- Lu2O2Se(11-20) surface (P63/mmc), 5.6 Å thick layer: r²SCAN+D3(BJ) surface energy 1.39 J/m2
- RbK2Bi(11-20) surface (P-6m2), 12.4 Å thick layer: r²SCAN+D4 surface energy 0.26 J/m2
- TaAlN2(11-20) surface (P3m1), 6.2 Å thick layer: PET-OMat-S (machine-learned potential) surface energy 1.51 J/m2
- Au3In5Sb(100) surface (Imm2), 9.3 Å thick layer: DFT-PBEsol surface energy 0.62 J/m2
- Tl2TiO3 (Pnma), (100) surface, 12.6 Å film: DFT-PBEsol surface energy 0.29 J/m2
- Al2Cu(010) surface (P21/m), 5.6 Å thick layer: EAM (force field) surface energy 1.40 J/m2
- RuCo2Al(110) surface (Fm-3m), 4.1 Å thick layer: DFT-r2SCAN (remark: doubtful) surface energy 2.32 J/m2
- ordered Ta0.8Nb0.2Mo(110) surface (P4/mmm), 9.0 Å thick layer: DFT-PBEsol surface energy 2.94 J/m2
- YAu4Zn3 (R-3m), (10-10) surface, 5.1 Å film: PET-MAD-S 1.6 (machine-learned potential) surface energy 0.96 J/m2
- ScZrZn2(110) surface (Fm-3m), 4.7 Å thick layer: HSE12s+SOC (remark: doubtful: it includes the strain energy of another functional's geometry) surface energy 1.43 J/m2
- PtCu3(0001) surface (P63/mmc), 8.4 Å thick layer: DFT-r2SCAN surface energy 1.58 J/m2
- Ag8Ge(100) surface (I4/mmm), 12.9 Å thick layer: DFT-PBEsol surface energy 1.13 J/m2
- TaMoB (Cmcm), (001) surface, 7.9 Å film: DFT-HSE06 (remark: doubtful: it includes the strain energy of another functional's geometry) surface energy 3.90 J/m2
- V3Ru5(100) surface (Pbam), 10.4 Å thick layer: vdW-DF-C09 (remark: doubtful: it includes the strain energy of another functional's geometry) surface energy 3.64 J/m2
- CrIr2Pd(11-20) surface (R-3m), 8.0 Å thick layer: DFT-HSE06 (remark: doubtful: it includes the strain energy of another functional's geometry) surface energy 2.49 J/m2
- MoCu (P4/mmm), (110) surface, 3.6 Å film: DFT-HSE06 (remark: doubtful: it includes the strain energy of another functional's geometry) surface energy 1.89 J/m2
- TlHfS2F(010) surface (P21/m), 5.5 Å thick layer: r²SCAN+SOC (remark: doubtful: it includes the strain energy of another functional's geometry) surface energy 0.60 J/m2
- BaBiBO4(001) surface (C2/m), 12.8 Å thick layer: DFT-HSE06 surface energy 0.19 J/m2
- baddeleyite (ZrO2), (110) face, 3.6 Å thick layer: optPBE-vdW (remark: doubtful: it includes the strain energy of another functional's geometry) surface energy 1.22 J/m2; vs lab value: ZrO2 (monoclinic, P21/c): mean surface energy = 2.9 J/m² (surface enthalpy, hydrated surface, averaged over facets, calorimetry on nanoparticles)
- ordered Mg0.5Zn0.5Ag(110) surface (Fm-3m), 4.5 Å thick layer: r²SCAN+SOC (remark: doubtful: it includes the strain energy of another functional's geometry) surface energy 0.89 J/m2
- ordered Mg0.25Zn0.75O(100) surface (I4/mmm), 10.6 Å thick layer: DFT-PBEsol surface energy 0.82 J/m2
- CaCo2BP(100) surface (I4mm), 3.6 Å thick layer: DFT-PBEsol surface energy 2.13 J/m2
- ordered ScTa0.5Nb0.5Ge(001) surface (P-4m2), 7.4 Å thick layer: DFT-PBEsol surface energy 1.20 J/m2
- Rh4NiIn5(110) surface (P4/mmm), 8.8 Å thick layer: DFT-HSE06 (remark: doubtful: it includes the strain energy of another functional's geometry) surface energy 1.25 J/m2